formula, space group, theory, result
C₇H₇Ag₂BrO₈S, P1̄, r²SCAN+rVV10, second-order elastic constant C11 58.5 GPa; second-order elastic constant C12 22.1 GPa; second-order elastic constant C13 29.8 GPa; second-order elastic constant C22 53.7 GPa; second-order elastic constant C23 17.4 GPa; second-order elastic constant C33 33.9 GPa
K2Ag(CO3)2, C2/m, r²SCAN, second-order elastic constant C44 16.6 GPa; second-order elastic constant C55 13.0 GPa; second-order elastic constant C66 5.7 GPa; second-order elastic constant C15 3.6 GPa; second-order elastic constant C25 2.5 GPa; second-order elastic constant C35 3.3 GPa
Ca6MnN5, P63/mcm, r²SCAN, second-order elastic constant C11 152 GPa; second-order elastic constant C12 61.4 GPa; second-order elastic constant C13 40.2 GPa; second-order elastic constant C33 166 GPa; second-order elastic constant C44 31.4 GPa
InAu₆Ba₁₂, Im3̄, r²SCAN, second-order elastic constant C11 32.5 GPa; second-order elastic constant C12 7.9 GPa; second-order elastic constant C44 5.5 GPa
RuTi₂Sr₃O₉, P3̄m1, r²SCAN, second-order elastic constant C11 331 GPa; second-order elastic constant C12 120 GPa; second-order elastic constant C13 124 GPa; second-order elastic constant C33 327 GPa; second-order elastic constant C44 114 GPa; second-order elastic constant C14 -10.7 GPa
Ba2TaO4, I4/mmm, r²SCAN+rVV10, second-order elastic constant C11 206 GPa; second-order elastic constant C12 15.2 GPa; second-order elastic constant C13 6.5 GPa; second-order elastic constant C33 25.4 GPa; second-order elastic constant C44 1.5 GPa; second-order elastic constant C66 41.5 GPa
Pt₂Ca₂Ge, C2/c, r²SCAN, second-order elastic constant C46 6.7 GPa
C4H8Br2CuN2O4, C2/c, r²SCAN+rVV10, second-order elastic constant C44 14.2 GPa; second-order elastic constant C55 12.9 GPa; second-order elastic constant C66 12.9 GPa; second-order elastic constant C15 7.0 GPa; second-order elastic constant C25 -2.8 GPa; second-order elastic constant C35 1.6 GPa